Computed values

formula & symmetry & system & functional & remark & result \\
\hline
cubic Y2O3 & Ia-3 & interstitial K & HSE06 & the carriers may be the host's own; a lower state may be missing; this method missed its lab check on levels & 300 K emission peak width (FWHM) for capture of a VBM hole by the 0 charge state 0.68 eV \\
cubic diamond (carbon) & - & P interstitial (P$_{\mathrm{i}}$) & DD-RSH-CAM & a lower state may be missing; this method missed its lab check on levels & photoluminescence linewidth at 300 K for recombination of a conduction-band electron with the defect in charge state +1 0.35 eV \\
hexagonal La2O3 & P-3m1 & Nb on La's site & DD-RSH-CAM & - & 300 K emission peak width (FWHM) for capture of a VBM hole by the +1 charge state 0.77 eV \\
gallium monophosphide (GaP) & - & Si substituting for P (SiP) & HSE06 & not checked against measurements & photoluminescence linewidth at 300 K for recombination of a conduction-band electron with the defect in charge state 0 0.26 eV \\
monoclinic ordered Hf$_{0.5}$Zr$_{0.5}$O$_2$ & P2$_1$, no. 4 & H substituting for O (HO), an ordered alloy, on the 2a site with 2 Zr + 1 Hf + 1 O neighbours at a mean 2.21 Å & DD-RSH-CAM & the carriers may be the host's own; a charge may not be stable; this method missed its lab check on levels & 300 K emission peak width (FWHM) for capture of a VBM hole by the 0 charge state 0.66 eV \\
2H-WS2 & P63/mmc & Si on S's site & DD-RSH-CAM & may be too deep & 300 K emission peak width (FWHM) for capture of a VBM hole by the -2 charge state 0.21 eV \\
monoclinic ordered Ga$_{0.125}$Al$_{0.875}$N & Cm, no. 8 & Co substituting for Al (CoAl), an ordered alloy, on the 2a site with 4 N neighbours at a mean 1.90 Å & HSE06 & this method missed its lab check on levels & photoluminescence linewidth at 300 K for recombination of a conduction-band electron with the defect in charge state 0 0.58 eV \\
hexagonal germanium(IV) oxide & - & Sn substituting for Ge (SnGe) & DD-RSH-CAM & - & photoluminescence linewidth at 300 K for recombination of a conduction-band electron with the defect in charge state +1 0.85 eV \\
sellaite (magnesium difluoride) & - & N substituting for F (NF) & HSE06 & - & 300 K emission peak width (FWHM) for capture of a VBM hole by the -1 charge state 0.84 eV \\
ferroelectric lithium metaniobate & - & Cr substituting for Nb (CrNb) & HSE06 & a charge may not be stable; this method missed its lab check on levels & photoluminescence linewidth at 300 K for recombination of a conduction-band electron with the defect in charge state -1 0.85 eV \\
beta-trisilicon tetranitride & P6$_3$/m, no. 176 & Ce substituting for Si (CeSi) & DD-RSH-CAM & not checked against measurements & 300 K emission peak width (FWHM) for capture of a VBM hole by the -1 charge state 0.71 eV \\
alpha-quartz silicon(IV) oxide & - & N substituting for O (NO) & DD-RSH-CAM & this method missed its lab check on levels & 300 K emission peak width (FWHM) for capture of a VBM hole by the -1 charge state 0.95 eV \\
alpha-gallium sesquioxide & - & Y substituting for Ga (YGa) & DD-RSH-CAM & - & photoluminescence linewidth at 300 K for recombination of a conduction-band electron with the defect in charge state +1 0.78 eV \\
3C-SiC & F-43m & Rh on Si's site & DD-RSH-CAM & a lower state may be missing & 300 K emission peak width (FWHM) for capture of a VBM hole by the 0 charge state 0.38 eV \\
ferroelectric orthorhombic zirconium(IV) oxide & - & Ti interstitial (Ti$_{\mathrm{i}}$) & DD-RSH-CAM & a lower state may be missing; this method missed its lab check on levels & 300 K emission peak width (FWHM) for capture of a VBM hole by the +3 charge state 0.78 eV \\
B-ditantalum pentoxide & - & H interstitial (H$_{\mathrm{i}}$) & DD-RSH-CAM & a lower state may be missing; a charge may not be stable; not checked against measurements & 300 K emission peak width (FWHM) for capture of a VBM hole by the 0 charge state 0.68 eV \\
α-aluminum(III) oxide & - & Na substituting for Al (NaAl) & HSE06 & - & photoluminescence linewidth at 300 K for recombination of a conduction-band electron with the defect in charge state -1 0.88 eV \\
zinc monoxide (ZnO) & - & Ir substituting for Zn (IrZn) & DD-RSH-CAM & - & photoluminescence linewidth at 300 K for recombination of a conduction-band electron with the defect in charge state +3 0.79 eV \\
aluminium arsenide (AlAs) & - & Sn substituting for As (SnAs) & DD-RSH-CAM & this method missed its lab check on levels & photoluminescence linewidth at 300 K for recombination of a conduction-band electron with the defect in charge state 0 0.34 eV \\
gallium monoarsenide (GaAs) & - & Nb substituting for Ga (NbGa) & HSE06 & - & photoluminescence linewidth at 300 K for recombination of a conduction-band electron with the defect in charge state +1 0.20 eV \\
ScAl7N8 & Cm & interstitial Mg, an ordered alloy & HSE06 & a lower state may be missing; the carriers may be the host's own; this method missed its lab check on levels & 300 K emission peak width (FWHM) for capture of a VBM hole by the +1 charge state 0.72 eV \\
tetragonal barium metatitanate & P4mm, no. 99 & Cu substituting for Ba (CuBa) & HSE06 & the perfect host is probably unstable at 0 K; this method missed its lab check on levels & photoluminescence linewidth at 300 K for recombination of a conduction-band electron with the defect in charge state +1 0.74 eV \\
GeSi3 & P-4m2 & Cr on Si's site, an ordered alloy, on the 2g site with 2 Si + 2 Ge neighbours at a mean 2.38 Å & DD-RSH-CAM & this method missed its lab check on levels & 300 K emission peak width (FWHM) for capture of a VBM hole by the -1 charge state 0.21 eV \\
cassiterite (tin(IV) oxide) & - & Cu interstitial (Cu$_{\mathrm{i}}$) & DD-RSH-CAM & a lower state may be missing; the carriers may be the host's own; a charge may not be stable; this method missed its lab check on levels & photoluminescence linewidth at 300 K for recombination of a conduction-band electron with the defect in charge state +3 0.73 eV \\
tetragonal hafnium(IV) silicate (HfSiO$_4$) & I4$_1$/amd, no. 141 & Ti substituting for Hf (TiHf) & DD-RSH-CAM & this method missed its lab check on levels & photoluminescence linewidth at 300 K for recombination of a conduction-band electron with the defect in charge state 0 0.79 eV \\
sinoite (disilicon dinitride oxide) & - & Mg substituting for Si (MgSi) & DD-RSH-CAM & - & photoluminescence linewidth at 300 K for recombination of a conduction-band electron with the defect in charge state -1 0.85 eV \\
wurtzite beryllium monoxide & - & Y substituting for Be (YBe) & HSE06 & the carriers may be the host's own; this method missed its lab check on levels & 300 K emission peak width (FWHM) for capture of a VBM hole by the 0 charge state 0.80 eV \\
orthorhombic germanium(II) selenide & - & Ni substituting for Ge (NiGe) & HSE06 & this method missed its lab check on levels & photoluminescence linewidth at 300 K for recombination of a conduction-band electron with the defect in charge state 0 0.25 eV \\
AlN & - & bismuth at the aluminum position & DD-RSH-CAM & - & 300 K emission peak width (FWHM) for capture of a VBM hole by the 0 charge state 0.57 eV \\
h-boron nitride & - & Co substituting for B (CoB) & DD-RSH-CAM & this method missed its lab check on levels & photoluminescence linewidth at 300 K for recombination of a conduction-band electron with the defect in charge state 0 0.61 eV \\
magnesium monoxide (MgO) & - & Cu interstitial (Cu$_{\mathrm{i}}$) & DD-RSH-CAM & a lower state may be missing; this method missed its lab check on levels & photoluminescence linewidth at 300 K for recombination of a conduction-band electron with the defect in charge state +2 0.87 eV \\
MgAl2O4 spinel & Fd-3m & N on O's site & DD-RSH-CAM & this method missed its lab check on levels & photoluminescence linewidth at 300 K for recombination of a conduction-band electron with the defect in charge state 0 0.87 eV \\